Computed values

crystal	space group	system	functional	remark	minimum resonant phonon-scattering frequency, sharp or broad, from the phase shifts δ(ω) [THz]
rhombohedral ZnInGaO₄	R3m, rhombohedral	point defect Pt(Ga), ordered supercell, defect charge -1, Pt displaced from the lattice site after relaxation	HSE06 (partly with r2SCAN force constants) + T-matrix	not checked against measurements; the defect's scattering is probably a little low; a charged defect's resonance can depend on the cell's size; the real, disordered material conducts heat much less well	2.5
4H-SiC	-	point defect Sb(C), polytype 4H, h site of the C sublattice, defect charge +1	PBEsol (partly with r2SCAN force constants) + T-matrix	not checked against measurements; the defect's scattering is probably a little low; a charged defect's resonance can depend on the cell's size; from a small supercell, whose images affect the defect strongly	3.9
α-Al2O3	R-3c	vacancy on O's site, neutral	PBEsol (partly with r2SCAN force constants) + T-matrix	not checked against measurements; a lower structure may have been missed; this charge state may not be the stable one	5.5